DFT results

Formula  Space group  Functional  Result
Tl₂H₄AsPO₈  C2, #5  DFT (r2SCAN)  density 4.919 g/cm3; average nearest-neighbor distance 1.445 Å; unit-cell edge length a 10.76 Å; b lattice parameter 7.387 Å; c lattice constant 7.681 Å; lattice angle β of the conventional cell 134.3 degrees
Rb₂NaNF₆  Fm3̄m, #225  hybrid DFT (HSE06)  density 3.747 g/cm3; average nearest-neighbor distance 2.087 Å; unit-cell edge length a 8.294 Å; average nearest-neighbor distance at the 12-coordinate Rb site 2.945 Å
Rh2CoAl3  Cmmm  DFT (r2SCAN)  density 7.591 g/cm3; average nearest-neighbor distance 2.504 Å; unit-cell edge length a 4.144 Å; b lattice parameter 12.41 Å; c lattice constant 2.940 Å; average nearest-neighbor distance at the 14-coordinate Rh site 2.717 Å
SbSe₂  C2, #5  HSE06+D3  density 5.620 g/cm3; average nearest-neighbor distance 2.503 Å; unit-cell edge length a 16.20 Å; b lattice parameter 4.048 Å; c lattice constant 12.34 Å; lattice angle β of the conventional cell 125.2 degrees
Cu2ZnGeS2Se2  P1  DFT (r2SCAN)  density 5.035 g/cm3; average nearest-neighbor distance 2.309 Å; unit-cell edge length a 5.452 Å; b lattice parameter 5.456 Å; c lattice constant 6.617 Å; average nearest-neighbor distance at the 4-coordinate Ge site 2.333 Å
Ta₅VAg₂  P4̄m2, #115  DFT (r2SCAN)  density 14.04 g/cm3; average nearest-neighbor distance 2.649 Å; unit-cell edge length a 5.193 Å; c lattice constant 5.140 Å; average nearest-neighbor distance at the 12-coordinate Ag site 2.893 Å
Nb₃Cr₂  P4/mmm, #123  DFT (r2SCAN)  density 8.304 g/cm3; average nearest-neighbor distance 2.680 Å; unit-cell edge length a 3.111 Å; c lattice constant 15.82 Å; Nb-site bond distance averaged over the first neighbor shell 2.854 Å
MnPt₇  R3̄m, #166  DFT (PBEsol)  density 19.87 g/cm3; average nearest-neighbor distance 2.758 Å; unit-cell edge length a 5.518 Å; c lattice constant 13.51 Å; average nearest-neighbor distance at the 12-coordinate Pt site 2.758 Å
RuNi₆Pd₂  Immm, #71  DFT (r2SCAN)  density 10.14 g/cm3; average nearest-neighbor distance 2.528 Å; unit-cell edge length a 3.576 Å; b lattice parameter 7.730 Å; c lattice constant 7.887 Å; average nearest-neighbor distance at the 12-coordinate Ni site 2.577 Å
W₂N₃Cl₃  Pm, #6  r2SCAN+rVV10  density 6.392 g/cm3; average nearest-neighbor distance 2.064 Å; unit-cell edge length a 5.042 Å; b lattice parameter 3.100 Å; c lattice constant 8.589 Å; lattice angle β of the conventional cell 93.02 degrees
ZrGe₂S₃Se₃  Cm, #8  r2SCAN+D3(BJ)  density 4.649 g/cm3; average nearest-neighbor distance 2.459 Å; unit-cell edge length a 13.87 Å; b lattice parameter 3.501 Å; c lattice constant 8.739 Å; lattice angle β of the conventional cell 106.4 degrees
Ti₃Pd₄Si₄  Immm, #71  DFT (r2SCAN)  density 6.872 g/cm3; average nearest-neighbor distance 2.451 Å; unit-cell edge length a 3.854 Å; b lattice parameter 6.752 Å; c lattice constant 12.66 Å; Ti-site bond distance averaged over the first neighbor shell 2.846 Å